First-principles data

| formula | space group | theory | field gradient Vzz (O) [×10²¹ V/m²] | field gradient's asymmetry (O) | quadrupole coupling size (O) [MHz] | highest NQR line (O) [MHz] | field gradient Vzz (Cl) [×10²¹ V/m²] | field gradient's asymmetry (Cl) |
|---|---|---|---|---|---|---|---|---|
| C13H13ClN2O | No. 2 | r2SCAN+rVV10 | -13.9 | 0.79 | 8.57 | 2.35 | -2.86 | 0.52 |